First-principles data

Compound & Space group & System & Theory & Remark & Result \\
\hline
intermetallic Rh7In & Fm-3m & Cd incorporated on the In sublattice, 1 in 4 & hybrid DFT (HSE06) & - & substitution energy 1.18 eV \\
intermetallic Ni4Co8Pd3Pt & P3m1 & - & PET-OMat-S (machine-learned potential) & - & ΔEf 0.04 eV/atom \\
intermetallic LaAg3Al(100) slab & I4mm & 4.3 Å film & hybrid DFT (HSE06) & doubtful: it includes the strain energy of another functional's geometry & surface energy per unit area 0.93 J m-2 \\
SrIr2O6 & P-31m & - & rev-vdW-DF2 & doubtful: it includes the strain energy of another functional's geometry & ΔEf -1.41 eV/atom \\